{"formula": "otherwise H-covered 4H-SiC(0001) with bilayer steps", "case": "reaction NH2* → NH* + H* (decomposition of an adsorbed fragment; the group's H moves to a surface C atom that is two bonds from its site) at two neighbouring atoms of a step's edge (C-NH2 and bare C), 2.62 nm² cell", "xc": "r2SCAN+rVV10", "remark": "the reference surface relaxed to a lower form", "zero-point correction to the activation barrier [eV]": -0.17, "zero-point correction to the reaction energy [eV]": -0.08}
{"formula": "hydroxylated α-cristobalite SiO₂(101) with 4.9 single silanols per nm²", "case": "reaction Ta-O-H* + HfCl4 → Ta-O-HfCl3* + HCl (next cycle's ligand exchange; following O-H* + TaCl5 → O-TaCl4* + HCl and then O-TaCl4* + H2O → O-TaCl3(OH)* + HCl and then O-TaCl3(OH)* + H2O → O-TaCl2(OH)2* + HCl and then O-TaCl2(OH)2* + H2O → O-TaCl(OH)3* + HCl and then O-TaCl(OH)3* + H2O → O-Ta(OH)4* + HCl; the grafted Ta is bonded to one O and one OH of the surface), slab model with a 1.63 nm² lateral cell", "xc": "r2SCAN+rVV10", "zero-point correction to the activation barrier (from the adsorbed state) [eV]": -0.12, "zero-point correction to the transition-state energy (relative to the separated reactants) [eV]": -0.09, "zero-point correction to the adsorption energy before reaction [eV]": 0.03, "zero-point correction to the reaction energy (from the separated reactants to the separated products) [eV]": -0.09}
{"formula": "otherwise clean Si(001)-2×1, with one P atom in the nearest like top site that isn't bonded to the site", "case": "reaction GeH3* → GeH2* + H* (decomposition of an adsorbed fragment; the group's H moves to a surface Si atom that is three or more bonds from its site, and its Ge atom bonds to a surface P atom that is two bonds from its site) at the two atoms of one dimer (Si-GeH3 and Si-H), 2.36 nm² cell", "xc": "r2SCAN+rVV10", "remark": "a bare dimer is flat rather than buckled in some state; a structure isn't fully relaxed", "zero-point correction to the activation barrier [eV]": -0.10}
{"formula": "otherwise clean In0.5Ga0.5P(110)", "case": "reaction H* + H* → H2(g) (recombinative desorption) at two bonded surface atoms (Ga-H and P-H), 1.36 nm² cell", "xc": "r2SCAN+rVV10", "remark": "one random arrangement of the alloy", "zero-point correction to the activation barrier [eV]": -0.10, "zero-point correction to the reaction energy (to the separated products) [eV]": -0.14}
{"formula": "bare Mo(110)", "case": "reaction WF6 → WF5* + F* (dissociative adsorption), 1.12 nm² cell", "xc": "r2SCAN+rVV10", "remark": "other bonds change too; the saddle covers only a later part of the step", "zero-point correction to the activation barrier (from the start of the path) [eV]": -0.01, "zero-point correction to the transition-state energy (relative to the separated reactants) [eV]": -0.03}
{"formula": "hydroxylated bixbyite In₂O₃(111) (3.4 bridging OH nm⁻²)", "case": "reaction O-H* + InMe3 → O-InMe2* + CH4 (first ligand exchange), slab model with a 1.78 nm² lateral cell", "xc": "r2SCAN+rVV10", "zero-point correction to the activation barrier (from the adsorbed state) [eV]": -0.14, "zero-point correction to the transition-state energy (relative to the separated reactants) [eV]": -0.12, "zero-point correction to the adsorption energy before reaction [eV]": 0.02, "zero-point correction to the reaction energy (from the separated reactants to the separated products) [eV]": -0.03}
{"formula": "otherwise H-terminated Si(110)", "case": "reaction SiHCl3(g) → SiHCl2* + Cl* (dissociative adsorption) at two top atoms that surface each other across a trough (bare Si and bare Si), slab model with a 1.25 nm² lateral cell", "xc": "r2SCAN+rVV10", "zero-point correction to the activation barrier (from the adsorbed state) [eV]": -0.01, "zero-point correction to the transition-state energy (relative to the separated reactants) [eV]": -0.01, "zero-point correction to the adsorption energy before reaction [eV]": 0.00, "zero-point correction to the reaction energy (from the separated reactants to the product) [eV]": 0.03}
{"formula": "H-covered Si₀.₅Ge₀.₅(001), 2×1 reconstructed", "case": "reaction H* + H* → H2(g) (recombinative desorption) at the two atoms of one dimer (Si-H and Si-H), slab model with a 2.46 nm² lateral cell", "xc": "r2SCAN+rVV10", "remark": "one random arrangement of the alloy", "zero-point correction to the activation barrier [eV]": -0.10, "zero-point correction to the reaction energy (to the separated products) [eV]": -0.16}
{"formula": "adsorbate-free AlN(101̄0)", "case": "etch step CH2F2(g) → CH2 (on 1 N) + 2 F (each on 1 Al) (CH2F2 breaking its C-F bond), simulation box with 0.93 nm² in-plane area", "xc": "r2SCAN+rVV10", "zero-point correction to the activation barrier (from the adsorbed state) [eV]": -0.06, "zero-point correction to the transition-state energy (relative to the separated reactants) [eV]": -0.02, "zero-point correction to the adsorption energy before reaction [eV]": 0.03, "zero-point correction to the reaction energy (from the separated reactants to the product) [eV]": -0.01}
{"formula": "AlOF (amorphous)", "case": "ligand transfer F* + Sn(acac)2 → acac* + SnF(acac), which hands acac to a top Al atom (originally bonded to 4 F and 2 O), periodic surface cell, 1.39 nm² in area", "xc": "r2SCAN+rVV10", "remark": "crowded by its periodic images; one site of one small amorphous model; the saddle covers only part of the step; the saddle may be that of another motion; the starting site has a lower form", "zero-point correction to the activation barrier (from the adsorbed state) [eV]": -0.01, "zero-point correction to the transition-state energy (relative to the separated reactants) [eV]": -0.01}
{"formula": "clean α-Al₂O₃(0001)", "case": "etch step Cl2(g) → Cl (on 1 Al) + Cl (on 1 O) (Cl2 breaking its Cl-Cl bond), periodic surface cell, 1.37 nm² in area", "xc": "r2SCAN+rVV10", "zero-point correction to the activation barrier (from the adsorbed state) [eV]": -0.01, "zero-point correction to the transition-state energy (relative to the separated reactants) [eV]": 0.01, "zero-point correction to the adsorption energy before reaction [eV]": 0.02, "zero-point correction to the reaction energy (from the separated reactants to the product) [eV]": 0.03}
{"formula": "NH₂/NH-terminated β-Si₃N₄(0001) (6.0 and 6.0 nm⁻², respectively)", "case": "reaction N-H* + SiMe3(NHSiMe3) → N-SiMe2(NHSiMe3)* + CH4 (first ligand exchange), simulation box cross-sectional area: 1.50 nm2", "xc": "r2SCAN+rVV10", "zero-point correction to the activation barrier (from the adsorbed state) [eV]": -0.07, "zero-point correction to the transition-state energy (relative to the separated reactants) [eV]": -0.04, "zero-point correction to the adsorption energy before reaction [eV]": 0.03, "zero-point correction to the reaction energy (from the separated reactants to the separated products) [eV]": -0.02}